crystal  symmetry  system  theory  remark  result
Ga2O3(010) (β phase, hydroxylated, terminal OH 5.8/nm², bridging OH 5.8/nm²)  -  band of the O-H stretch of hydrogen-bonded OH bonded to two Ga (the 2nd highest in wavenumber of 4 such; 2 modes per cell), 1.4 nm² supercell  rev-vdW-DF2  such values missed their lab check in r2SCAN+rVV10  intensity-weighted mean harmonic frequency 3122 cm-1
InGaZnO4  P2/m  Hf on In's site next to interstitial O, Ga and Zn ordered in rows, charge +1, on the In site with 6 O at 2.17 to 2.23 Å and the O site with 1 Ga at 1.94 Å and 3 In at 2.21 to 2.23 Å, atom: O with 1 O at 1.46 Å, 1 Ga at 1.98 Å and 1 Hf at 2.19 Å, part of the defect  PBEsol ΔSCF on r2SCAN geometries  such values missed their lab check  O 1s core-level shift with respect to the site-averaged pristine bulk value 1.94 eV
the reaction Mo(CO)6(g) + 4 SiH3Cl(g) → MoSi2(s) + 2 SiCl2(g) + 6 CO(g) + 6 H2(g)  -  -  CCSD(T) with measured sublimation enthalpies and rev-vdW-DF2's formation energy of the solid  -  ΔH(298 K) of reaction 3.52 eV
palladium monosilicide  Pnma  Pd-rich by 0.2 at.%  RPBE + transition-state theory with r2SCAN vibrations  the same calculation in r2SCAN missed its lab check on diffusion in compounds; a lower path may exist  -d ln D/d(1/k_BT) at 300 °C, D being the net-transport (not tracer) diffusivity of Si along b 0.84 eV; log10 D_Si (cm²/s) at 100 °C, ∥ b, net transport, not tracer -15.2; log10 D_Si (cm²/s) at 300 °C, ∥ b, net transport, not tracer -11.2; log10 D_Si (cm²/s) at 400 °C, ∥ b, net transport, not tracer -10.1
W_Co in CoSi2(110) (Co/Si-terminated, site depth 1.9 Å)  -  -  BEEF-vdW on rescaled rev-vdW-DF2 geometries  the same calculation in rev-vdW-DF2 missed its lab check on pure metals  substitution energy of W for Co relative to solid W and ferromagnetic bulk Co 2.47 eV
amorphous indium-zinc oxide (1:2 In:Zn)  -  Zn atom (bonded to 5 O at 2.00 to 2.12 Å), pristine, quenched model 2  LAK on r2SCAN geometries  such values missed their lab check; a learned potential made the glass  C_Q (e²qQ/h) of ⁶⁷Zn -7.5 MHz
gas-phase ligand-exchange reaction SiH2I2 + Zn(C2H5)2 → SiHI2CH2CH3 + ZnH(C2H5)  -  -  PW6B95-D3(BJ)//ωB97X-D3(BJ)  not checked against measurements  enthalpic barrier at 298 K from infinitely separated reactants along the singlet reaction path 101.0 kJ/mol
pyridine adsorbed on a free monolayer of MoS2  -  not dissociated, surface concentration 0.72E14 cm-2  HSE06-D3//r2SCAN+rVV10  not checked against measurements  adsorption energy, negative when adsorption is favourable -0.65 eV